DFT results

| Crystal | Case | Functional | Remark | Local s spin magnetization inside the PAW sphere [electrons] | Spin-up minus spin-down p occupancy of the atom's PAW sphere [electrons] |
|---|---|---|---|---|---|
| low-density amorphous InGaZnO4 (5.53 g/cm³) | O atom (neighbours Ga at 1.85 Å (which has 5 O), In at 2.10 Å (4 O), In at 2.11 Å (5 O); 2.75 Å from the defect) at an O vacancy holding one H (charge 0; as H on metal; the missing O was bonded to 2 In and 1 Ga; nearest metals In at 1.7 Å, In at 2.1 Å, Ga at 2.9 Å, Zn at 3.0 Å and Ga at 3.1 Å) | r2SCAN | a learned potential made the glass; it may ionize in a larger cell; this form is never the stable one in HSE06 | 0.006 | 0.054 |